Calculated properties

According to hybrid DFT (HSE06), Sc2TeSe2 [Immm] has a cell volume per atom of 27.0 Å^3/atom.

According to hybrid DFT (HSE06), NaGaS$_2$ [I$\bar{4}$2d] has a calculated minimum vertical gap between the valence and conduction bands of 3.81 eV, a theoretical density of 2.81 g cm⁻³ and a formation energy with respect to competing phases of -38 meV atom⁻¹.